First-principles data

| Formula | Symmetry | System | Method | Electronic density of states near the Fermi level (within about 0.4 eV) [states/eV per atom] |
|---|---|---|---|---|
| cubic ScTaRuIr | F-43m, #216 | neutral Ru on the Sc site (Ru_{Sc}), 32-atom cell | HSE06 | 0.435 |
| orthorhombic Ru3PdAl4 | Pmmm, #47 | neutral Al-site vacancy (V_{Al}) (next to 6 Al, 2 Pd and 6 Ru), 32-atom cell | r²SCAN | 0.607 |